DFT results

CH₃C(C)CH(ads) → CH₃C(C)C(ads) + H(ads) on the Ru(0001) surface by rev-vdW-DF2 => length of the breaking C-H bond in the transition state 1.66 Å, abs(ν_imag) at the TS, rigid slab 839 1/cm, transition-state net Bader charge of the adsorbate -0.92 e, ZPE correction to E_a,fwd -0.15 eV